Simulation summary

* reaction Ir(cod)(Cp)* + O* → Ir(cyclo[CCH2CH2CHCHCH2CH2CH])(Cp)* + OH* on Ir(111) precovered with 7.4 O per nm², 1.61 nm² cell, cod: 1,5-cyclooctadiene: r2SCAN+rVV10//rev-vdW-DF2 (remark: the same calculation in rev-vdW-DF2 missed its lab check on clean surfaces' barriers; the barrier may be too high, as the path starts above the reactants' lowest state) E<sub>a</sub> relative to separately adsorbed reactants 1.70 eV
* the reaction Ru(hfac)2(CO)2* + O* → Ru(hfac)2(CO)* + CO2* on Ru(0001) precovered with 5.0 O per nm², 1.59 nm² cell, hfac: hexafluoroacetylacetonate: RPBE//rev-vdW-DF2 (remark: the barrier may be too high, as the path starts above the reactants' lowest state; a lower path, on which other bonds change too, may exist) E<sub>a</sub> relative to separately adsorbed reactants 1.88 eV
* elementary step CH<sub>2</sub>C(O)O* + O* → CHC(O)O* + OH* on Rh(100): rev-vdW-DF2 (remark: this method missed its lab check) E<sub>a</sub> relative to separately adsorbed reactants 1.29 eV